Computed values

r²SCAN gives the Ba 3d level in BaZnBi2 [I4/mmm, no. 139] (reference: barium, in space group 229) a binding energy from the Fermi level of 780.02 eV, a binding energy shift of -0.48 eV, an initial state part of the shift of -1.00 eV and a screening part of the shift of 0.53 eV.